First-principles data

## Pd2CuSn4 [R-3m], +2% biaxial strain in the (11-20) plane
GAM results
electronic density of states near the Fermi level (within about 0.2 eV): 0.409 states/eV per atom
strain energy: 2.712 meV per atom
mean biaxial stress (tension positive): 0.893 GPa

## tantalum disulfide (TaS2), freestanding sheet, in-plane uniaxial ε = -2.4%, ⊥ shortest lattice translation
DFT-r2SCAN results
electronic density of states near the Fermi level (within about 0.2 eV): 0.738 states/eV per atom
strain energy: 6.604 meV per atom
in-plane uniaxial stress (+ tensile, − compressive): -2.718 N/m

## AlCd4Hf5 [No. 123]
AM05 results
electronic density of states near the Fermi level (within about 0.2 eV): 0.908 states/eV per atom

## InLa2Si2 [No. 12]
DFT-r2SCAN results
electronic density of states near the Fermi level (within about 0.2 eV): 0.389 states/eV per atom